Simulation summary

DFT-r2SCAN run on Ni6Sc2B (Fm-3m) (remark: the magnetic order is undecided) finished: maximum on-site magnetic moment = 0.15 Bohr magnetons, μ_0M_s = 0.09 T, absolute spin polarisation at the Fermi level = 50 %, ferromagnetic stabilization energy relative to the lowest competing magnetic order = 3 meV per magnetic atom
r2SCAN+rVV10 run on PdCs2O2 (I4/mmm) finished: maximum on-site magnetic moment = 0.78 Bohr magnetons, μ_0M_s = 0.00 T, ferromagnetic stabilization energy relative to the lowest competing magnetic order = -7 meV per magnetic atom
DFT-r2SCAN run on TiNi14Si (P4/mmm) finished: maximum on-site magnetic moment = 0.90 Bohr magnetons, μ_0M_s = 0.46 T, absolute spin polarisation at the Fermi level = 72 %, ferromagnetic stabilization energy relative to the lowest competing magnetic order = 45 meV per magnetic atom
DFT-r2SCAN run on Na7Be8MnSiO32As7 (C2) (remark: the magnetic order is undecided) finished: maximum on-site magnetic moment = 4.28 Bohr magnetons, μ_0M_s = 0.09 T, ferromagnetic stabilization energy relative to the lowest competing magnetic order = 0.0 meV per magnetic atom
r2SCAN+U run on VP2O7 (P-1) (remark: the magnetic order is undecided) finished: maximum on-site magnetic moment = 0.80 Bohr magnetons, μ_0M_s = 0.00 T, ferromagnetic stabilization energy relative to the lowest competing magnetic order = 0.0 meV per magnetic atom
DFT-r2SCAN run on Pd7RhS8 (P-4) finished: maximum on-site magnetic moment = 0.60 Bohr magnetons, μ_0M_s = 0.00 T, ferromagnetic stabilization energy relative to the lowest competing magnetic order = -22.4 meV per magnetic atom
DFT-r2SCAN run on EuMn2AsN (Cmcm) (remark: the magnetic order is undecided) finished: maximum on-site magnetic moment = 6.64 Bohr magnetons, μ_0M_s = 1.00 T, absolute spin polarisation at the Fermi level = 73 %, ferromagnetic stabilization energy relative to the lowest competing magnetic order = -243 meV per magnetic atom
DFT-HSE06 run on V3Ca5O13 (P6_3/m) finished: maximum on-site magnetic moment = 0.89 Bohr magnetons, μ_0M_s = 0.00 T, ferromagnetic stabilization energy relative to the lowest competing magnetic order = -13 meV per magnetic atom
DFT-r2SCAN run on Al7Ag15GdLiB8O32 (P1) (remark: the magnetic order is undecided) finished: maximum on-site magnetic moment = 6.82 Bohr magnetons, μ_0M_s = 0.12 T, ferromagnetic stabilization energy relative to the lowest competing magnetic order = 0.0 meV per magnetic atom
DFT-r2SCAN run on Ir2TaTi (P4/mmm) (remark: the magnetic order is undecided) finished: maximum on-site magnetic moment = 0.26 Bohr magnetons, μ_0M_s = 0.00 T, absolute spin polarisation at the Fermi level = 0.00 %, ferromagnetic stabilization energy relative to the lowest competing magnetic order = -3 meV per magnetic atom
r2SCAN+U run on Tl2Ba5Mn5S12O48 (P2) (remark: the magnetic order is undecided) finished: maximum on-site magnetic moment = 4.29 Bohr magnetons
DFT-r2SCAN run on FeSrO4 (I4_1/a) finished: maximum on-site magnetic moment = 1.27 Bohr magnetons, μ_0M_s = 0.00 T, ferromagnetic stabilization energy relative to the lowest competing magnetic order = -10 meV per magnetic atom